BeZn3S4 (I-42m), (100) surface, 7.8 Å film; DFT-LDA; electron affinity (EA): 5.43 eV